DFT results

r2SCAN run on barium lanthanum hafnium oxide (Ba2LaHfO6) [C2/m] finished: elastic constant (C46) = -8.3 GPa
r2SCAN+rVV10 run on K2TcBr4Cl2 [C2/m] finished: electron density of states mass = 3.7 m_e, effective density of conduction states at 300 K = 1.8e+20 per cm³, distance to the next conduction band of its spin = 0.03 eV, hole mass = 2.5 m_e, hole density of states mass = 3.3 m_e, effective density of valence states at 300 K = 1.5e+20 per cm³
r2SCAN run on AgIn2SbO6 [R3] finished: shear modulus = 46.7 GPa, Young's modulus = 127 GPa, Poisson ratio = 0.35, density = 7.07 g/cm³, hydrostatic bulk modulus = 140 GPa, universal anisotropy index = 0.45
r2SCAN run on La-Rh-In compound LaRh2In [P4/mmm] finished: permittivity at 633 nm (ε1) = -1.7, permittivity at 633 nm (ε2) = 17
r2SCAN run on CuScOTe [P4/nmm] finished: energy above hull = 100 meV/atom, cohesive energy = 5.09 eV/atom, density = 6.22 g/cm³, formation energy with spin-orbit coupling = -1.830 eV/atom
r2SCAN run on La-Rh-Ir compound LaRhIr2 [R-3m] finished: nearest neighbours (Rh–Ir) = 2.62 Å, nearest neighbours (La–Rh) = 3.09 Å, nearest neighbours (La–Ir) = 3.10 Å
r2SCAN run on La-Lu-Ni-Al compound LaLuNi2Al4 [Amm2] finished: states at the Fermi level = 0.48 per eV per atom
r2SCAN run on Nb-Pd-Zn compound NbPd6Zn [P4/mmm] finished: resistivity times mean free path along worst axis = 29.7 ×10⁻¹⁶ Ω m²